First-principles data

r2SCAN meta-GGA run on HfTiO4 (Pmmn) finished: average volume per atom = 10 A^3/atom
HSE06 hybrid DFT run on SiC (P-4m2, #115), +0.5% biaxial strain in the (001) plane finished: electronic density of states near the Fermi level (within about 0.2 eV) = 0.188 states/eV per atom
GFN1-xTB (tight binding) run on 3R-WS2 (R3m), +1% uniaxial strain along [1-100] (remark: doubtful: it relaxed to a cell whose proportions differ from the given one's by over 8%) finished: energy difference ΔE with respect to the unstrained lattice = 1.023 meV/atom, uniaxial stress (tension positive) = 1.914 GPa
r2SCAN+rVV10 run on MoWTi2Se8 (Cm, #8) finished: formation energy = -0.9 eV per atom